Computed values

EuScSb [I4/mmm]; r2SCAN+rVV10; net magnetic moment μ: 2.69 μB/atom
La4PdGe3 [Pmm2]; r²SCAN; net magnetic moment μ: 0.10 μB/atom
triclinic RbNa2MnCl6 [P1]; r2SCAN+U+rVV10; net magnetic moment μ: 0.40 μB/atom
hexagonal HfMn6Ge6 [P6/mmm]; r²SCAN; net magnetic moment μ: 0.00 μB/atom
monoclinic Nb2Mn3Ga [C2]; r²SCAN; net magnetic moment μ: 0.00 μB/atom
rhombohedral Ba4In3 [R-3m]; r²SCAN; net magnetic moment μ: 0.14 μB/atom
triclinic CuAu2F8 [P-1]; r2SCAN+rVV10; net magnetic moment μ: 0.09 μB/atom
monoclinic TlNpGeSe3 [P21/m]; r2SCAN+rVV10; net magnetic moment μ: 0.67 μB/atom